Computed values

According to LDA, Ga5AlN6 [R3] (-0.8% biaxial strain in the (0001) plane) has a direction-averaged hole mass mh (harmonic mean) of 0.520 m_0.
Experimentally, unstrained TiO2 (anatase, I41/amd) has a hole mass of 0.8 m_e (298 K). According to PBEsol, brookite titanium dioxide (+1.6% biaxial strain in (010), no Poisson relaxation) has a direction-averaged hole mass mh (harmonic mean) of 1.551 m_0, a total energy per atom referenced to zero strain of 7.021 meV atom⁻¹ and an average of the two in-plane principal stresses (tension taken as positive) of 6.817 GPa.
At the PBEsol level, Cd3ZnS4 [Cm] (-2.4% uniaxial strain along [100]) shows a direction-averaged hole mass mh (harmonic mean) of 0.370 m_0, a total energy per atom referenced to zero strain of 2.563 meV atom⁻¹ and a uniaxial stress (+ tensile, − compressive) of -1.387 GPa.
According to PBEsol, Cd10SSe9 [Cm, no. 8] has a direction-averaged hole mass mh (harmonic mean) of 0.145 m_0.
According to PBEsol, Y5Ga2N7 [R3m] (remark: doubtful) has a direction-averaged hole mass mh (harmonic mean) of 5.958 m_0.
According to LDA+U, Cu2InO4Sc [C2/m, no. 12] (-1.5% biaxial strain parallel to (010)) (remark: doubtful) has a direction-averaged hole mass mh (harmonic mean) of 2.371 m_0.
According to PBEsol, CdS2Zn [Cm, no. 8] (-0.5% strain applied along the [001] axis) has a direction-averaged hole mass mh (harmonic mean) of 0.321 m_0, a total energy per atom referenced to zero strain of 0.145 meV atom⁻¹ and a uniaxial stress (+ tensile, − compressive) of -0.351 GPa.
At the PBE level, Cs2Zn2Cl3Br3 [P-6m2] (+1.2% biaxial strain in the (10-10) plane) (remark: doubtful) shows a direction-averaged hole mass mh (harmonic mean) of 1.108 m_0.
At the r2SCAN level, LiNaSe2 [P3m1, no. 156] shows a direction-averaged hole mass mh (harmonic mean) of 1.651 m_0.
According to PBEsol, O8SiSn3 [R-3, no. 148] (+1% biaxial strain parallel to (0001)) (remark: doubtful) has a direction-averaged hole mass mh (harmonic mean) of 2.056 m_0.
At the PBE level, Sc3Ga2AlN6 [Cm] shows a direction-averaged hole mass mh (harmonic mean) of 0.946 m_0.
At the PBEsol level, O9Sn2Sr3Zr [Cmmm, no. 65] (-1% biaxial strain parallel to (010)) (remark: doubtful) shows a direction-averaged hole mass mh (harmonic mean) of 1.110 m_0.
According to PBE, W3MoO8 [Imm2] has a direction-averaged hole mass mh (harmonic mean) of 0.490 m_0.
At the PBEsol level, B3NP2 [Cmc2_1, no. 36] shows a direction-averaged hole mass mh (harmonic mean) of 0.341 m_0, a Voigt–Reuss–Hill shear modulus of 183.3 GPa, a VRH Young's modulus of 423.2 GPa, a VRH Poisson's ratio of 0.154 and an empirically predicted hardness HV of 27.68 GPa.
At the PBE level, a 2D sheet of MoS4W (isotropic in-plane strain of +0.75%) shows a direction-averaged hole mass mh (harmonic mean) of 2.072 m_0, a total energy per atom referenced to zero strain of 1.742 meV atom⁻¹ and an average in-plane stress σ2D (+ tensile, − compressive) of 1.240 N/m.
At the PBE level, Pb4SSe4Zn [I4mm, no. 107] shows a direction-averaged hole mass mh (harmonic mean) of 0.268 m_0.